First-principles data

YNi3Si2 (space group Cmmm)
functional: PET-OMat-S (machine-learned potential)
atomic volume: 14 A^3/atom

La2Ni2Zn (space group C2/m)
functional: PET-OMat-S (machine-learned potential)
atomic volume: 21 A^3/atom

RhAu2Zn3 (space group P4/mmm)
functional: SOGGA
atomic volume: 14 A^3/atom

Heusler Co2MnSb (space group Fm-3m)
functional: SCAN+rVV10
atomic volume: 13 A^3/atom